Calculated properties

## C vacancy near the interface of SiO2 on 4H-SiC(1-100), in 4H-SiC, d = 5.6 Å from interface 1, site CN = 4 (Si)
HISS results
remark: one site in one model; a metastable level in HSE06; the same calculation in HSE06 missed its lab check
position of the 0/-1 charge transition level relative to the valence-band maximum of 4H-SiC: 3.04 eV